Calculated properties

With DFT (r2SCAN), we obtain for Pt9AuHg2P2 in Cm, monoclinic (far pair) a d_min(Au–Au) of 4.856 Å. Calculations on a sheet of GeBi2Te4 in R-3m (1 layer) with DFT (LDA) yield an energy of cleavage of 0.28 J m⁻². With DFT-PBEsol, we obtain for a (010)-oriented surface of ordered Zr0.5Ti0.5Si in Pmc2_1, orthorhombic (5.1 Å film) a D(E) averaged from about 0.2 eV below to about 0.2 eV above EF of 1.178 states/eV per atom. Calculations on a (111)-oriented surface of Co3Cu in Pm-3m, cubic (8.2 Å film) with DFT-PBE yield an E_vac − EF of 4.92 eV. Calculations on AlAg in P4/mmm, tetragonal with DFT (r2SCAN) yield a ρ0λ along c of 9.121 10⁻¹⁶ Ω m² and a ΔE_mix vs. Fm-3m Al and Fm-3m Ag of 24.09 meV atom⁻¹. Calculations on the point defect N(B) in B27-TiB (1 in 16) with PET-MAD-S 1.6 (machine-learned potential) yield a ΔE_sub of -0.20 eV. Calculations on Cu3AsSe4 in I-42m with WC yield a D(E) averaged from about 0.4 eV below to about 0.4 eV above EF of 0.396 states/eV per atom. Calculations on Zn substituting for Cu (site 1 of 3) in Ag3Cu3AlSn in Pm (1 in 12) with DFT-PBEsol yield a D(E) averaged from about 0.4 eV below to about 0.4 eV above EF of 0.272 states/eV per atom. With DFT-PBE, we obtain for a (010)-oriented surface of TaTi2C3 in Immm, orthorhombic (4.4 Å film) an average distance from each atom to its closest neighbor of 2.136 Å, a distance between the top and bottom atomic planes of the slab of 2.271 Å and a shortest interatomic distance of 2.087 Å. Calculations on ScBS3 in R-3c, rhombohedral with DFT (r2SCAN) yield a V/N of 19.2 Å³/atom. With DFT-PBEsol, we obtain for a (10-10)-oriented surface of Ru (9.4 Å film) a D(E) averaged from about 0.2 eV below to about 0.2 eV above EF of 1.339 states/eV per atom. With r²SCAN+rVV10, we obtain for GeSb2STe3 in R3m, rhombohedral a hole effective mass (harmonic mean over directions) of 0.110 m₀. With HSEsol, we obtain for the (110) surface of CsCl-type CsH in Pm-3m (10.9 Å film) an ionization potential (IP) of 3.47 eV. Calculations on a 2D form of SnPtS4 in P2/m, monoclinic (1 layer) with PBE+D3(BJ) yield a hole effective mass (harmonic mean over directions) of 0.476 m₀. Calculations on Hg6SeTe5 in Cm, monoclinic with DFT-PBEsol yield a length of lattice vector a of 7.894 Å, a lattice parameter b of 13.67 Å, a length of lattice vector c of 7.905 Å, a density ρ of 7.927 g cm⁻³, an average distance from each atom to its closest neighbor of 2.754 Å and a β (conventional cell) of 109.5 deg. With DFT-PBEsol, we obtain for a (11-20)-oriented surface of ordered Mo0.5W0.5N in P-6m2, hexagonal (7.1 Å film) a D(E) averaged from about 0.2 eV below to about 0.2 eV above EF of 0.625 states/eV per atom. With rev-vdW-DF2, we obtain for a 2D form of orthorhombic WTe2 (1 layer) a formation energy from the elements of 0.00 eV per atom. Calculations on a neutral Si vacancy (next to 1 Si and 3 Sn) in SnSi2 in P3m1 (24-atom cell, Si-rich) with optB88-vdW (remark: doubtful: it includes the strain energy of another functional's geometry) yield a formation enthalpy of 1.21 eV. Calculations on the point defect V(Cd)[0] (next to 1 Se and 3 Te) in ordered CdSe0.5Te0.5 in R3m, rhombohedral (28-atom cell, from the pure elements) with DFT-PBEsol yield a formation enthalpy of 2.33 eV. With DFT (LDA), we obtain for the point defect Mn(Ni) (next to 1 Bi, 2 In, 6 Ni and 2 Sb) in Ni6In2BiSb in Pmm2, orthorhombic (16.7% Mn) a D(E) averaged from about 0.4 eV below to about 0.4 eV above EF of 0.746 states/eV per atom, a spin polarization near the Fermi level of -13.63 %, a total spin magnetic moment of the cell of 2.891 μB and a largest atomic spin magnetic moment of 2.335 μB. Calculations on ordered TiGe0.5Si1.5 in C2, monoclinic with DFT-PBEsol yield a D(E) averaged from about 0.4 eV below to about 0.4 eV above EF of 0.353 states/eV per atom. Calculations on a 2D form of ordered Sn0.5Ge0.5S0.5Se0.5 in Pm, monoclinic (4 layers) with rVV10 yield an energy of cleavage of 0.49 J m⁻². With DFT-PBEsol, we obtain for the point defect Sn(P) (site 4 of 6) in ordered In0.5Ga0.5P in Pm, monoclinic (1 in 12) a ΔE_sub of 1.84 eV. Calculations on ordered FeSe0.5Te0.5 in P4/nmm, tetragonal with PBE+D3(BJ) yield a formation energy from the elements of -0.15 eV per atom.